tetragonal Ta₅FeRu₄ in P4/mmm / DFT-r2SCAN / magnetic moment at the Fe site 1.98 μ_B
LiCuSe in Pnma / DFT-HSE06 / calculated smallest direct gap 1.74 eV / calculated band gap with SOC 1.71 eV
tetragonal MgRh₄Sn₆ in I4̄2m / DFT-r2SCAN / calculated band gap 0.00 eV
monoclinic Y₂C₂F in C2/c / DFT-r2SCAN / ΔH_f -1.48 eV/atom
orthorhombic Ac₂FeN₃ in Immm / DFT-r2SCAN / closest Fe–N contact distance 1.95 Å / closest Ac–N contact distance 2.65 Å
orthorhombic Ca₅Mg in Cmmm / DFT-r2SCAN / principal EFG component V_zz at the Mg site 0.04 ×10²¹ V/m² / asymmetry parameter of the electric field gradient at Mg 0.13 / Mg quadrupolar coupling constant C_Q (absolute value) 0.210 MHz / Mg NQR frequency ν_NQR (highest line) 0.063 MHz
monoclinic Ni₂Al₉ in P2₁/c / DFT-r2SCAN / closest Ni–Al contact distance 2.41 Å
orthorhombic CaPdAl in Pbcm / DFT-r2SCAN / bare conduction-electron plasma energy E_p 3.81 eV / smallest principal Drude plasma energy ħω_p 2.41 eV / lowest plasmon energy 11.66 eV / localised surface plasmon Q factor (−ε_1/ε_2) for 633 nm light 0.47 / absorptance averaged over the solar spectrum in the opaque limit 38 % / VLT (10 nm film) 32 %
hexagonal Ba₃Te₂O₉ in P6₃/mmc / DFT-HSE06 / calculated band gap 4.49 eV
rhombohedral Ba₂Pd₆InP in R3̄m / DFT-r2SCAN / σ_abs/V for a small spherical nanoparticle in water at λ = 400–700 nm 19 μm²/μm³ / σ_abs/V for a small spherical nanoparticle in water at λ = 700–1350 nm 6.0 μm²/μm³
rhombohedral Li₂ReCl₆ in R3̄ / r2SCAN+rVV10 / C15 1.5 GPa
orthorhombic Sr₂Cu₅Zn₄ in Fmmm / DFT-r2SCAN / occupation n_3d per Cu atom 9.8 / band center ε_3d − E_F of occupied Cu states -3.05 eV / occupation n_3d per Zn atom 10 / band center ε_3d − E_F of occupied Zn states -7.44 eV
triclinic Na₂LaHgF₈ in P1̄ / r2SCAN shifted to the HSE06 gap / long-wavelength refractive index 1.67 / optical permittivity ε_opt 2.78 / RI at 589 nm 1.79 / long-wavelength birefringence 0.295 / birefringence at a wavelength of 589 nm 0.446 / direct absorption onset at α = 1 μm⁻¹ 2.37 eV
LaZn2Ge in P4/mmm / DFT-r2SCAN / occupation n_4s per Ge atom 1.6 / band center ε_4s − E_F of occupied Ge states -7.96 eV / occupation n_4p per Ge atom 3.1 / band center ε_4p − E_F of occupied Ge states -2.16 eV
monoclinic Sr₃Pd₄Al₂ in C2/m / DFT-r2SCAN / C46 4.7 GPa
monoclinic Ag₅ScSe₄ in C2/m / DFT-r2SCAN / ω_p 0.61 eV / rms electron group velocity at E_F 2.59 ×10⁵ m/s / electrical resistivity times electron MFP 416 ×10⁻¹⁶ Ω m² / lowest free-carrier plasma energy 0.36 eV / largest principal plasma frequency 0.77 eV / ρ × λ (best axis) 295 ×10⁻¹⁶ Ω m²
orthorhombic Gd₃AlS₆ in Cmc2₁ / r2SCAN shifted to the HSE06 gap / long-wavelength refractive index 2.39 / optical permittivity ε_opt 5.73 / RI at 589 nm 2.52 / long-wavelength birefringence 0.049 / birefringence at a wavelength of 589 nm 0.063 / Abbe number V_d 14
SrZn3In9 in C2/m / DFT-r2SCAN / occupation n_3d per Zn atom 10 / band center ε_3d − E_F of occupied Zn states -7.73 eV / occupation n_5s per In atom 1.3 / band center ε_5s − E_F of occupied In states -5.05 eV / occupation n_5p per In atom 2.1 / band center ε_5p − E_F of occupied In states -3.44 eV
RaCuFeF7 in C2 / r2SCAN+U / CBM effective mass 40.00 m_e
orthorhombic Y₃Ni₄Ge₂Si₂ in Immm / DFT-r2SCAN / real part of the dielectric function at 633 nm 6.8 / Im(ε) at 633 nm 17
tetragonal La₂ScAgO in P4/mmm / DFT-r2SCAN / ε_2^inter(3 eV) 6.9 / ε_2^inter(5 eV) 4.4
Sr2Np2N5 in Ima2 / DFT-r2SCAN / separation of the two highest valence bands in the VBM spin channel 0.00 eV
Yb3Pd4 in R-3 / DFT-r2SCAN / ΔH_f -0.82 eV/atom
In(SeO3)F in P-1 / DFT-r2SCAN / hole eff. mass (2° from [111]) 1.2 m_e / hole eff. mass (20° from [11̄0]) 4.7 m_e / hole eff. mass (17° from [111̄]) 12 m_e
Pd9CuIn2 in P4/mmm / DFT-r2SCAN / Bader partial charge averaged over Pd sites -0.22 e / Bader partial charge averaged over Cu sites 0.31 e / Bader partial charge averaged over In sites 0.85 e
Ni12As5 in I4/m / DFT-r2SCAN / reflection dip wavelength λ_dip 410 nm / reflectance at the dip minimum 39 %
tetragonal Mg₂NbRh₃ in P4/mmm / DFT-r2SCAN / mean Bader basin volume V_Bader of Mg 5.3 Å^3 / mean Bader basin volume V_Bader of Nb 12.8 Å^3 / mean Bader basin volume V_Bader of Rh 22.9 Å^3
tetragonal CaY₃Se₄ in I4/mmm / DFT-r2SCAN (remark: metallic, and in good metals electrons carry most of the heat) / bulk-to-shear modulus ratio 1.85 / speed of longitudinal sound waves 4.96 km s⁻¹ / transverse acoustic velocity 2.78 km s⁻¹ / average sound speed v_avg 3.10 km s⁻¹ / T_Debye 318 K / κ_L,min 0.70 W m⁻¹ K⁻¹
SrPbSn2Br8 in P2/m / r2SCAN+rVV10 / electron effective mass along b 0.31 m_e / electron effective mass in a direction tilted 3 degrees from the c axis 0.91 m_e / effective mass of conduction electrons along a direction inclined 3° to the reciprocal lattice vector a* 3.8 m_e
cubic La₆CoSn₂ in Fm3̄m / DFT-r2SCAN / density of states at the Fermi energy including spin-orbit interaction 0.64 per eV per atom
triclinic Cs₂TlTiBr₆ in P1̄ / r2SCAN+U+rVV10 / net magnetization 0.10 μ_B/atom
monoclinic C₁₂H₁₄N₂O₈S₂ in P2₁/c / r2SCAN+rVV10 / S quadrupolar coupling constant C_Q (absolute value) 13.0 MHz / S NQR frequency ν_NQR (highest line) 6.52 MHz